{"compound": "HoPtSi", "space_group": "Pnma", "method": "GGA-PBEsol", "net moment [μB/atom]": 1.23}
{"compound": "WCo", "space_group": "R-3m", "system": "(11-20) surface, 4.0 Å film", "method": "HSE", "net moment [μB/atom]": 0.88}
{"compound": "MoDyB4", "space_group": "No. 55", "system": "(010) face, 11.6 Å film", "method": "PBEsol+U+SOC", "net moment [μB/atom]": 0.83}
{"compound": "RhMnSrGe2", "system": "thin (100)-oriented layer, about 8 Å thick, with Cu for the outermost Mn", "method": "r²SCAN", "net moment [μB/atom]": 0.35}
{"compound": "AuNi", "system": "thin (001)-oriented layer, about 14 Å thick, with Pd for the outermost Au", "method": "PBEsol+SOC", "net moment [μB/atom]": 0.38}
{"compound": "PdCo4Mn", "space_group": "No. 10", "system": "(110) face, 6.6 Å film", "method": "HSE", "net moment [μB/atom]": 2.06}
{"compound": "Pb2FeLiO6", "system": "thin (010)-oriented layer, about 8 Å thick (on the ordered crystal's own axes)", "method": "BEEF-vdW", "remark": "not the ground state", "net moment [μB/atom]": 0.34}
{"compound": "PdCoLaP2", "system": "thin (110)-oriented layer, about 8 Å thick ({100} on the underlying tetragonal axes), with Fe for the outermost Co", "method": "GGA-PBEsol", "net moment [μB/atom]": 0.18}
{"compound": "Cu4NiPtCo2", "space_group": "No. 156", "method": "r2SCAN+rVV10", "net moment [μB/atom]": 0.50}
{"compound": "FeCoScGe2", "space_group": "No. 119", "system": "(100) face, 7.7 Å film", "method": "r²SCAN", "net moment [μB/atom]": 0.73}
{"compound": "Co4WTa", "space_group": "No. 186", "system": "(10-10) face, 4.0 Å film", "method": "r²SCAN", "net moment [μB/atom]": 1.16}
{"compound": "Ru4VHf5", "space_group": "No. 123", "system": "(110) face, 6.8 Å film", "method": "r²SCAN", "net moment [μB/atom]": 0.32}
{"compound": "CoMnS3", "space_group": "P21/m", "system": "(010) surface, 8.2 Å film", "method": "GGA-PBEsol", "remark": "doubtful", "net moment [μB/atom]": 0.19}
{"compound": "double perovskite RuNiLa2O6", "system": "(010) face, 11.3 Å film", "method": "r²SCAN", "net moment [μB/atom]": 0.40}
{"compound": "LaCoGe2", "space_group": "Cmcm", "system": "(001) surface, 10.5 Å film", "method": "GGA-PBEsol", "net moment [μB/atom]": 0.10}
{"compound": "IrRhCoNi", "space_group": "R3m", "system": "(11-20) surface, 6.6 Å film", "method": "GGA-PBEsol", "net moment [μB/atom]": 0.69}
{"compound": "Cu3NiCo3", "space_group": "No. 44", "system": "(010) face, 8.7 Å film", "method": "r²SCAN", "net moment [μB/atom]": 0.91}
{"compound": "Ni2PtCo3FeMn", "space_group": "No. 10", "method": "EV93", "net moment [μB/atom]": 1.63}
{"compound": "CrSr2BaF8", "space_group": "No. 2", "system": "(110) face, 10.6 Å film", "method": "GGA-PBEsol", "net moment [μB/atom]": 0.33}
{"compound": "elpasolite NiNaRb2F6", "system": "(110) face, 5.9 Å film", "method": "r2SCAN+rVV10", "net moment [μB/atom]": 0.10}
{"compound": "AlCo3Mn2", "space_group": "No. 65", "system": "(010) face, 5.9 Å film", "method": "r²SCAN", "net moment [μB/atom]": 1.89}
{"compound": "CrW2", "space_group": "No. 139", "system": "(100) face, 7.6 Å film", "method": "GGA-PBEsol", "net moment [μB/atom]": 0.27}
{"compound": "Pt4CoFe3", "space_group": "No. 123", "system": "(110) face, 5.7 Å film", "method": "HISS", "remark": "doubtful: the cells may be in different spin or electronic states, so their differences needn't come from the stated change", "net moment [μB/atom]": 1.80}
{"compound": "GaV4Ge", "space_group": "No. 123", "system": "(110) face, 8.9 Å film", "method": "r²SCAN", "net moment [μB/atom]": 0.56}
{"compound": "NiNaO2", "space_group": "No. 14", "system": "(110) face, 11.7 Å film", "method": "r²SCAN", "net moment [μB/atom]": 0.25}
{"compound": "WCo2Pt", "space_group": "I-4m2", "system": "(100) surface, 5.5 Å film", "method": "r2SCAN+rVV10", "net moment [μB/atom]": 0.82}
{"compound": "Fe7Mn", "space_group": "No. 65", "system": "(100) face, 4.2 Å film", "method": "HSE", "net moment [μB/atom]": 3.17}
{"compound": "Cu2FeAlO4", "space_group": "P-3m1", "method": "r2SCAN+rVV10", "net moment [μB/atom]": 0.62}
{"compound": "lukechangite-(Ce) (Ce2Na3C4O12F)", "method": "HISS", "net moment [μB/atom]": 0.09}
{"compound": "Ni2CoFe2Mn", "space_group": "No. 123", "system": "(110) face, 5.2 Å film", "method": "r²SCAN", "net moment [μB/atom]": 2.18}
{"compound": "Sr7Ba2", "system": "thin (10-11)-oriented layer, about 10 Å thick ({811} on the underlying cubic axes), with Eu for the outermost Sr", "method": "GGA-PBEsol", "net moment [μB/atom]": 0.83}
{"compound": "Fe2Sm2O3Se2", "space_group": "No. 139", "method": "GGA-PBEsol", "net moment [μB/atom]": 1.82}